First-principles data

orthorhombic GaIn5P3Sb3 in Pmm2, orthorhombic by PET-MAD-S 1.6 (machine-learned potential) → shear modulus (Hill average) 26.71 GPa, Young's modulus (Hill average) 68.66 GPa, highest zone-centre vibration of the computed cell 325.4 cm⁻¹, Poisson's ratio (Hill average) 0.285, Vickers hardness (empirical estimate) 4.032 GPa, longitudinal speed of sound in a polycrystal 4.116 km/s